We ran r²SCAN on monoclinic Rb2Y4Cu4S9 (#12) and found that its me* is 0.74 m₀.
When cubic Y6Mg23Ga (#225) is calculated with r²SCAN, the PDOS(EF) of yttrium 4d orbitals per eV per atom of Y is 1.10, the PDOS(EF) of gallium 4s orbitals per eV per atom of Ga is 0.011 and the PDOS(EF) of gallium 4p orbitals per eV per atom of Ga is 0.31.